Calculated properties

Within r2SCAN+rVV10, monoclinic C7H4Ag2O6S (C2/c) is found to have an electron density-of-states effective mass of 5.5 m0, an effective density of states for electrons at T = 300 K of 3.3e+20 cm^-3, an energy difference between the first and second conduction bands of 0.00 eV, a hole mass of 5.4 m0, a hole DOS effective mass of 8.6 m0 and a NV (300 K) of 6.4e+20 cm^-3. Within DFT (r2SCAN), tetragonal Cu1 Rh3 Sn4 Sr2 (P-4m2) is found to have a volume per atom of 22.3 Å^3/atom. Within DFT (r2SCAN), Eu2Hf2O7 pyrochlore is found to have a ratio of bulk modulus to shear modulus of 1.76, a longitudinal sound velocity of 5.86 km s⁻¹, a shear-wave speed cs of 3.33 km s⁻¹, an average speed of sound of 3.71 km s⁻¹, a characteristic Debye temperature Θ of 464 K and a κL,min of 1.2 W m⁻¹ K⁻¹. Cu2AuZn (P4/mmm) was studied in DFT (r2SCAN), where its Cu 3d orbital occupancy per atom equals 9.8, its occupied Cu 3d band center relative to the Fermi level equals -3.01 eV, its Au 5d orbital occupancy per atom equals 9.7, its occupied Au 5d band center relative to the Fermi level equals -5.41 eV, its Zn 3d orbital occupancy per atom equals 10 and its occupied Zn 3d band center relative to the Fermi level equals -7.82 eV. Within r2SCAN+rVV10, triclinic C11H11NO4 (P-1) is found to have a formation energy per atom of -0.38 eV/atom. Within DFT (r2SCAN), CrFeCo2 (P4/mmm) is found to have a Bader volume averaged over Cr sites of 10.2 Å³, a Bader volume averaged over Fe sites of 11.4 Å³ and a Bader volume averaged over Co sites of 12.0 Å³. Within DFT (r2SCAN), rhombohedral Na1 O6 Sb1 Sr3 (R-3c) is found to have an unsigned quadrupole coupling constant (QCC) of Sr of 43.4 MHz, a highest nuclear quadrupole resonance frequency of strontium of 7.23 MHz, a Vzz(Sb) of -0.174 ×10²¹ V/m², an asymmetry parameter η of the Sb EFG tensor of 0.00, an unsigned quadrupole coupling constant (QCC) of Sb of 2.29 MHz and a highest nuclear quadrupole resonance frequency of antimony of 0.686 MHz. rhombohedral Cr1 Fe3 Ta2 (R-3m) was studied in DFT (r2SCAN), where its rigidity modulus equals 102 GPa, its tensile modulus equals 261 GPa, its transverse contraction ratio equals 0.28, its ρ equals 12 g/cm3, its modulus of hydrostatic compression equals 199 GPa and its universal anisotropic index equals 0.16. Within DFT (r2SCAN), tetragonal Ir2 Rh1 Zr1 (P4/mmm) is found to have a 450 nm reflectance of 55 %, a 550 nm reflectance of 51 %, a 633 nm reflectance of 56 % and a 650 nm reflectance of 58 %. Within DFT (r2SCAN), cubic Ba2 Bi1 O6 Zn1 (Fm-3m) is found to have a modulus of hydrostatic compression of 110 GPa. Within r2SCAN+rVV10 shifted to the HSE06 gap, NaLi2ICl6 (P1) is found to have a RI at 589 nm (53° from the c axis) of 1.62, a 589 nm refractive index along an indicatrix axis inclined at 25° to b of 2.17 and a RI at 589 nm (41° from the c axis) of 2.27. triclinic C16H28N6O18P4Zn2 (P-1) was studied in r2SCAN+rVV10, where its electron effective mass m* along a direction tilted 15° from the reciprocal axis a* equals 44 m0. orthorhombic Al1 In1 Rb2 Se4 (Fddd) was studied in r2SCAN+rVV10, where its Vzz(Rb) equals 3.50 ×10²¹ V/m², its asymmetry parameter η of the Rb EFG tensor equals 0.16, its unsigned quadrupole coupling constant (QCC) of Rb equals 11.3 MHz, its highest nuclear quadrupole resonance frequency of rubidium equals 5.67 MHz, its Vzz(In) equals -3.69 ×10²¹ V/m² and its asymmetry parameter η of the In EFG tensor equals 0.77. Within DFT (r2SCAN), orthorhombic Rh1 Sb1 Y2 (Amm2) is found to have a closest Y–Rh contact distance of 2.85 Å and a closest Rh–Sb contact distance of 2.86 Å. Within r2SCAN shifted to the HSE06 gap, orthorhombic F4 Fr1 Sc1 (Cmcm) is found to have a direct optical absorption onset E_onset at 1 μm⁻¹ of 8.91 eV, a calculated offset of the absorption onset above the band gap of 0.67 eV, a direct optical absorption onset E_onset at 10 μm⁻¹ of 9.04 eV, a direct optical absorption coefficient α at λ = 589 nm of 0.00 per μm and an ideal PCE at 0.5 μm absorber thickness (direct transitions only) of 0.0 %. Within DFT (r2SCAN), orthorhombic S5 Sn1 Sr2 (P21212) is found to have a Sn 5s orbital occupancy per atom of 1.2, a centroid of the occupied Sn 5s PDOS (E_VBM = 0) of -7.88 eV, a Sn 5p orbital occupancy per atom of 2.0, a S 3p orbital occupancy per atom of 4.9 and a centroid of the occupied S 3p PDOS (E_VBM = 0) of -2.05 eV. Sc3ZrNi4 (R-3m) was studied in DFT (r2SCAN), where its average QTAIM charge of Sc equals 1.49 e, its average QTAIM charge of Zr equals 1.40 e and its average QTAIM charge of Ni equals -1.47 e. Within DFT (r2SCAN), monoclinic Al1 Cu6 Zn2 (C2/m) is found to have a Cu 3d partial density of states at the Fermi level per eV per Cu atom of 0.085, a Zn 3d partial density of states at the Fermi level per eV per Zn atom of 0.009 and an Al 3p partial density of states at the Fermi level per eV per Al atom of 0.43. Within r2SCAN+rVV10, hexagonal Be1 Po1 (P63mc) is found to have a formation energy per atom of -0.11 eV/atom. KDP-type NH6AsO4 was studied in r2SCAN shifted to the HSE06 gap, where its static refractive index n(0) equals 1.58, its electronic contribution to the dielectric constant equals 2.49, its refractive index at 589 nm equals 1.59, its birefringence Δn at long wavelengths equals 0.018, its birefringence at a wavelength of 589 nm equals 0.018 and its constringence equals 61. In the lab, it shows a refractive index of 1.522 (tetragonal, at 589 nm, along c, 298 K). Within r2SCAN+rVV10 shifted to the HSE06 gap, monoclinic Cd1 Ge1 Na2 Se4 (C2) is found to have a calculated offset of the absorption onset above the band gap of 0.14 eV, a direct optical absorption onset E_onset at 10 μm⁻¹ of 3.10 eV, a direct optical absorption coefficient α at λ = 589 nm of 0.00 per μm and an ideal PCE at 0.5 μm absorber thickness (direct transitions only) of 10.9 %. tetragonal Co2 Ru1 Zr3 (P4/mmm) was studied in DFT (r2SCAN), where its closest Zr–Co contact distance equals 2.78 Å and its closest Zr–Ru contact distance equals 2.81 Å. Within DFT (r2SCAN), CaCu (Cmcm) is found to have a stiffness coefficient c11 of 56.6 GPa, a stiffness coefficient c12 of 29.5 GPa, a stiffness coefficient c13 of 30.6 GPa, a stiffness coefficient c22 of 54.8 GPa, a stiffness coefficient c23 of 29.2 GPa and a stiffness coefficient c33 of 70.9 GPa. monoclinic Cr1 K2 O12 Pu3 (Cm) was studied in r2SCAN+U, where its closest Pu–O contact distance equals 1.87 Å, its closest Cr–O contact distance equals 1.94 Å and its closest K–O contact distance equals 2.69 Å. Within DFT (r2SCAN), tetragonal Al1 Li1 O2 (P41212) is found to have a closest Al–O contact distance of 1.76 Å and a closest Li–O contact distance of 1.94 Å. Within r2SCAN+U, tetragonal Ge1 Mo1 O6 Zr1 (P42nm) is found to have a mean Mo spin magnetic moment including the spin polarization it induces of 2 μB. Within r2SCAN+rVV10, MnPSe3 (C2/m) is found to have an average QTAIM charge of Mn of 1.16 e, an average QTAIM charge of P of 0.42 e and an average QTAIM charge of Se of -0.53 e. orthorhombic Cr2 O8 Rb1 Sc1 (Pnma) was studied in DFT (r2SCAN), where its E(VB) − E(VB−1) equals 0.00 eV. hexagonal N3 Ti4 Zn1 (P63/mmc) was studied in DFT (r2SCAN), where its interband ε2 at 3 eV equals 9.0 and its interband ε2 at 5 eV equals 8.7. MAX-phase Sc2GaC was studied in DFT (r2SCAN), where its occupied C 2p band center relative to the Fermi level equals -1.71 eV. monoclinic Cu1 S4 Y2 (P21/c) was studied in DFT (r2SCAN), where its Vzz(Cu) equals 4.41 ×10²¹ V/m², its asymmetry parameter η of the Cu EFG tensor equals 0.83, its unsigned quadrupole coupling constant (QCC) of Cu equals 23.5 MHz and its highest nuclear quadrupole resonance frequency of copper equals 13.0 MHz. Within r2SCAN+U, rhombohedral Br6 Ce1 Cs1 In2 (R3) is found to have a volume per atom of 42.7 Å^3/atom.